| Formula | Space group | System | Functional | Formation energy E_f [eV] |
|---|---|---|---|---|
| CN7Zr8 | P4/mmm | neutral O_i center, 32-atom supercell, referenced to the pure elements | r2SCAN | -0.4 |